{"compound": "W₆Si₃C₂N", "space_group": "No. 3", "method": "rev-vdW-DF2", "remark": "doubtful: it includes the strain energy of another functional's geometry", "energy of mixing from W2SiN and W2SiC in the Pmm2 structure [meV/atom]": -10.36}